| Compound | Method | Remark | out-of-plane migration barrier through the layer, starting at the deepest site [eV] |
|---|---|---|---|
| one Pb atom on free-standing monolayer 1H-WSe2 with one W vacancy | rev-vdW-DF2 on r2SCAN+rVV10 geometries | not checked against measurements; assumes that the spin changes freely; leaving the opening costs more | 1.38 |
| free-standing defect-free H-phase WSe<sub>2</sub> monolayer with one Al adatom, at 6% biaxial tensile strain | rev-vdW-DF2 on r2SCAN+rVV10 geometries | not checked against measurements | 1.80 |
| single Mo atom on freestanding monolayer 1H-MoS<sub>2</sub> with an O_S substitutional defect in the upper face | RPBE on r2SCAN+rVV10 geometries | not checked against measurements; assumes that the spin changes freely | 3.60 |
| one Mn atom on suspended graphene with a H-saturated double vacancy, each of its 4 edge atoms bearing one H | RPBE on r2SCAN+rVV10 geometries | not checked against measurements; assumes that the spin changes freely | 0.49 |
| one Nb atom on free-standing monolayer 1H-WSe2 with one W vacancy | RPBE on r2SCAN+rVV10 geometries | not checked against measurements; leaving the opening costs more | 7.69 |
| one Fe atom on a perfect GaSe monolayer without a substrate | RPBE on r2SCAN+rVV10 geometries | not checked against measurements | 2.21 |
| single Ru atom on freestanding 1H-NbS<sub>2</sub> monolayer with one S vacancy in the top S layer | r2SCAN+rVV10 on rev-vdW-DF2 geometries | not checked against measurements; noisy, as this method makes the sheet falsely magnetic | 2.08 |
| one Fe atom on free-standing pristine monolayer 1T-PtSe2 | RPBE on r2SCAN+rVV10 geometries | not checked against measurements; may not be converged | 0.91 |
| one rhenium atom on an unsupported, defect-free monolayer of 1H-MoS<sub>2</sub> | HSE06+rVV10 on r2SCAN+rVV10 geometries | not checked against measurements; the top is a crossing of two electronic states; assumes that the spin changes freely; a lower state that displaces an atom of the sheet isn't counted | 2.02 |
| one tantalum atom on an unsupported GaSe monolayer with one selenium vacancy on the upper side | r2SCAN+rVV10 | not checked against measurements; the atom pulls one of the sheet's from its place; leaving the opening costs more | 2.31 |
| one zinc atom on an unsupported GaSe monolayer with one selenium vacancy on the upper side | rev-vdW-DF2 on r2SCAN+rVV10 geometries | not checked against measurements; a lower state that displaces an atom of the sheet isn't counted | 1.40 |
| one Ca atom on free-standing monolayer 1H-WSe2 with one W vacancy | r2SCAN+rVV10 | not checked against measurements; assumes that the spin changes freely; leaving the opening costs more | 2.49 |
| one Hf atom on a perfect GaSe monolayer without a substrate | HSE06+rVV10 on r2SCAN+rVV10 geometries | not checked against measurements; the highest hop lies on one face, not in the crossing; assumes that the spin changes freely; a lower state that displaces an atom of the sheet isn't counted | 2.65 |
| single Li atom on free-standing monolayer 1H-MoSe<sub>2</sub> with a V_MoSe6 vacancy complex (one Mo and its six Se neighbours missing) | HSE06+rVV10 on r2SCAN+rVV10 geometries | not checked against measurements; the top is a crossing of two electronic states; the empty opening is metastable; assumes that the spin changes freely; leaving the opening costs more | 0.05 |
| single Ta adatom on freestanding 1H-MoS<sub>2</sub> monolayer with a vertical O_S + O_S substitutional pair | r2SCAN+rVV10 | not checked against measurements; a lower state that displaces an atom of the sheet isn't counted | 2.97 |
| Zn single atom + V_S(top) + V_S(bottom), nearest pair, in free-standing 1T-PtS<sub>2</sub> monolayer | r2SCAN+rVV10 | not checked against measurements; the empty opening is metastable | 1.03 |
| one titanium atom on an unsupported InSe monolayer with one selenium vacancy on the upper side | HSE06+rVV10 on r2SCAN+rVV10 geometries | not checked against measurements; leaving the opening costs more; a lower state that displaces an atom of the sheet isn't counted | 1.26 |
| one Sb atom on a free-standing 1H-MoSe<sub>2</sub> sheet with an isolated Mo vacancy | rev-vdW-DF2 on r2SCAN+rVV10 geometries | not checked against measurements; the top is a crossing of two electronic states; assumes that the spin changes freely; leaving the opening costs more | 2.34 |
| free-standing h-BN monolayer with one B vacancy, the 3 atoms bordering it swapped for O, plus one Nb adatom | r2SCAN+rVV10 | not checked against measurements; assumes that the spin changes freely | 1.79 |
| single Ti adatom on a free-standing pristine 1T-PtSe<sub>2</sub> monolayer | rev-vdW-DF2 on r2SCAN+rVV10 geometries | not checked against measurements; may not be converged | 1.61 |
| single Ca adatom on a free-standing pristine 1T-SnS<sub>2</sub> monolayer | r2SCAN+rVV10 | not checked against measurements | 3.14 |
| one Hf atom on free-standing monolayer 1T-SnS2 with one S vacancy in the upper face | r2SCAN+rVV10 | not checked against measurements; may not be converged; the highest hop lies on one face, not in the crossing; a lower state that displaces an atom of the sheet isn't counted | 3.30 |
| one Bi atom on a free-standing 1H-MoSe<sub>2</sub> sheet with an isolated Mo vacancy | HSE06+rVV10 on r2SCAN+rVV10 geometries | not checked against measurements; assumes that the spin changes freely; leaving the opening costs more | 2.59 |
| one Li atom on free-standing monolayer 1H-MoS2 with one Mo vacancy | HSE06+rVV10 on r2SCAN+rVV10 geometries | not checked against measurements; leaving the opening costs more | 0.67 |
| free-standing defect-free H-phase MoS<sub>2</sub> monolayer with one Ir adatom, at 6% biaxial tensile strain | RPBE on r2SCAN+rVV10 geometries | not checked against measurements | 1.38 |
| one Re atom on free-standing graphene with a divacancy whose 4 rim atoms each carry one H | RPBE on r2SCAN+rVV10 geometries | not checked against measurements; the highest hop lies on one face, not in the crossing; assumes that the spin changes freely; leaving the opening costs more; a lower state that displaces an atom of the sheet isn't counted | 2.52 |
| one Ni atom on free-standing graphene with a divacancy whose 4 rim atoms each carry one H | rev-vdW-DF2 on r2SCAN+rVV10 geometries | not checked against measurements; leaving the opening costs more | 0.74 |
| single Ta atom on bicrystalline freestanding monolayer h-BN, 21.8° tilt boundary, 5-7 ring structure with N-N bonds | HSE06+rVV10 on r2SCAN+rVV10 geometries | not checked against measurements | 4.61 |
| one Al atom on free-standing graphene with a four-atom hole (one C and its three neighbours) | RPBE on r2SCAN+rVV10 geometries | not checked against measurements; leaving the opening costs more; this method shows no barrier at that structure | -0.23 |
| one Hf atom on free-standing graphene with a divacancy whose 4 rim atoms are alternately substituted by N and O | r2SCAN+rVV10 | not checked against measurements; leaving the opening costs more | 2.88 |
| single Ru atom on freestanding monolayer 1H-MoSe<sub>2</sub> with an O_Se substitutional defect in the upper face | RPBE on r2SCAN+rVV10 geometries | not checked against measurements; assumes that the spin changes freely | 1.39 |